DFT results

bare p(2x2) Si(100) slab with buckled Si–Si dimers, band of the wag of CH2 bonded to C and N (mixed with the umbrella of CH3 bonded to C; 3 modes per cell) at the reacting site after the step Hf(NEtMe)4 → Hf(NEtMe)3* + NEtMe*, 1.2 nm² surface cell | r²SCAN+rVV10 (remark: not checked against measurements; this method's intensities are noisy on Si and Ge, and weak ones by twofold or more; the product may have lower forms) | infrared intensity (per cell, field normal to the surface): 9.1 km/mol
α-cristobalite SiO2(101) with 4.9 single silanols per nm², band of the Zr-O stretch of O bonded to Hf and Zr (mixed with the skeletal bend at Hf bonded to five O; skeletal bend at Zr bonded to three Cl and two O; one mode per cell) at the reacting site after the step Hf-O-H* + ZrCl4 → Hf-O-ZrCl3* + HCl (earlier: HfCl4 binds at O-H and loses Cl as HCl, then H2O replaces the grafted group's Cl with OH, releasing HCl (three times)), 1.6 nm² cell | PBEsol (remark: not checked against measurements; the product may have lower forms; less sure, as it couples to atoms that were held) | infrared intensity (per cell, field normal to the surface): 13 km/mol